a-SiO$_2$ with an OH site density of 4.1 sites/nm², tetrakis(dimethylamido)hafnium adsorbed on a full inhibitor layer of trimethoxy(propyl)silane (bound by Si(nPr)(OMe)3 + H* → SiC5H13O2* + CH4O; 2.8 per nm²), less one molecule per cell,, 1.45 nm² cell by transition-state theory on HSE06-D3(BJ)//r2SCAN+rVV10 (remark: not checked against measurements; one patch of a glass that a learned potential made; the slab has a lower form; with estimated vibrations) → activation energy for molecular desorption from the Arrhenius equation at 250 °C 0.76 eV, log10 of the first-order rate constant for molecular desorption in s⁻¹ at 150 °C 10.0, log10 of the first-order rate constant for molecular desorption in s⁻¹ at 250 °C 11.8, log10 of the first-order rate constant for molecular desorption in s⁻¹ at 350 °C 12.9